First-principles data

Calculations on Mo₃Mn₃B₈ [Pmm2] with PBE yield a formation energy per atom of -0.45 eV/atom. Calculations on Eu₂CrGa₈ [P4/mmm] with PBE+U yield a formation energy per atom of -0.22 eV/atom. Calculations on TaVNb₂O₁₀ [Cm] with r2SCAN yield a formation energy per atom of -2.82 eV/atom. Calculations on TiV₂NbO₈ [Pmmm] with LDA (remark: doubtful: it includes the strain energy of another functional's geometry) yield a formation energy per atom of -3.01 eV/atom.